Computed values

1. In2ZnPbO6 (space group R3, rhombohedral): r2SCAN mean electron effective mass 0.17 m_e
2. Np3AgTl2O12 (space group R-3m, rhombohedral): r2SCAN mean electron effective mass 42.00 m_e
3. C13H11Br2NO (space group P-1, triclinic): r2SCAN+rVV10 mean electron effective mass 5.30 m_e
4. (PH4)(HI2) (space group Cm): r2SCAN+rVV10 mean electron effective mass 0.70 m_e
5. C8H18N2O4 (space group P-1): r2SCAN+rVV10 mean electron effective mass 2.80 m_e
6. NH4FeCl3 (space group P1, triclinic): r2SCAN+U+rVV10 mean electron effective mass 42.00 m_e
7. ZnBiCsTe3 (space group Cmcm, orthorhombic): r2SCAN+rVV10 mean electron effective mass 0.13 m_e
8. Zr2PbBa3O9 (space group P-3m1, trigonal): r2SCAN mean electron effective mass 0.75 m_e
9. NbAmSr2O6 (space group P21/c, monoclinic): r2SCAN mean electron effective mass 3.80 m_e
10. SrGeO3 (space group P-1, triclinic): r2SCAN mean electron effective mass 0.44 m_e
11. Y2Cu2O5 (space group Pna21): r2SCAN mean electron effective mass 9.90 m_e
12. BaSiF6 (space group Fm-3m, cubic): r2SCAN mean electron effective mass 0.64 m_e
13. Li3Rh2PuS6 (space group C2/m): r2SCAN mean electron effective mass 1.50 m_e
14. P2N6H10S (space group P21/c, monoclinic): r2SCAN+rVV10 mean electron effective mass 0.48 m_e
15. ZrAc3K3S8 (space group R-3m, rhombohedral): r2SCAN+rVV10 mean electron effective mass 0.80 m_e
16. SnBeAg2Se4 (space group I-42m, tetragonal): r2SCAN+rVV10 mean electron effective mass 0.09 m_e